Within TASK, interstitial H near the SiO2 interfaces with the +c and −c polar faces of 4H-SiC (interface model 3) (depth 2.0 Å in the amorphous SiO2 from interface 2 with the C-face (000-1) 4H-SiC, bonds to 1 C when charged +1, to 1 C when charged -1) (remark: one site in one model; includes a wider rearrangement of the stack; its depth differs with its charge; the same calculation in HSE06 missed its lab check) is found to have a (+1/-1) charge transition level above the VBM of 4H-SiC of 0.51 eV.